Calculated properties

| crystal | case | method | remark | ΔrG(25 °C) [kJ mol⁻¹] |
|---|---|---|---|---|
| aqueous reaction H2O2 + H16O2Si10 (SMILES O[Si]1(O)[SiH]2[SiH2][SiH]3[SiH2][SiH]([SiH2]2)[SiH2][SiH]1[SiH2]3) → H2O + H16O3Si10 (SMILES O[Si]1(O)O[SiH]2[SiH2][SiH]3[SiH2][SiH]([SiH2]2)[SiH2][SiH]1[SiH2]3) | solutes in molecular (undissociated) form, 1 M in pure water, implicit solvation only | LC-ωPBE-D3(BJ)/SMD//B3LYP-D4 | checked against only a few measurements | -504.3 |